{"compound": "IrF* → Ir* + F* on H-precovered Ir(211) (5.5 H/nm²)", "system": "1.09 nm² surface supercell", "method": "rev-vdW-DF2", "Ir-F distance in the transition state (breaking bond) [Å]": 2.87, "magnitude of the transition state's imaginary frequency (rigid slab) [cm-1]": 37, "net Bader charge on the adsorbate in the transition state [e]": -0.54, "zero-point correction to the forward barrier [eV]": -0.01}